First-principles data

formula	space group	system	theory	remark	ionization potential [eV]
(10-10)-oriented MgPb2S3 surface	P-3m1, #164	slab thickness = 13.8 Å	HSE06	-	5.06
(11-20)-oriented InAlTe2 surface	R3m, #160	slab thickness = 6.1 Å	GGA-PBEsol	-	4.59
(1 0 0)-oriented rubidium calcium chloride surface	I4/mcm, #140	slab thickness = 7.4 Å	r²SCAN	-	7.35
(1 1 0)-oriented AcOH surface	F-43m, #216	slab thickness = 4.1 Å	SCAN	-	4.42
(1 0 0)-oriented Cs3Ag2Cl3Br2 surface	I4/mmm, #139	slab thickness = 5.1 Å	HISS	-	6.67
BaCuBSe3	C2/m	(100) surface, 15.4 Å film	HSE06	doubtful: the cells may differ in a second way, such as a distortion that only some of them made, so their differences needn't come from the stated change	4.39
SnI2O6F2	-	chlorine-on-oxygen substitution (Cl_O) (site 1 of 3) in a sheet, substituted fraction x = 1/18	r2SCAN+rVV10	doubtful	6.32
(11-20)-oriented NaCd4P3 surface	R-3m, #166	slab thickness = 8.6 Å	TM	-	4.62
NaLuO2	R-3m	(10-10) surface, 3.8 Å film	r²SCAN	-	3.40
(1 0 0)-oriented ScCoH3 surface	Cmcm, #63	slab thickness = 3.4 Å	HSE06	-	2.85
CsTlF2	C2/m	(001) surface, 10.8 Å film	HSE12s	-	6.23
CoTeI	C2/m, #12	2D sheet, layer count 1	HSE06	-	5.39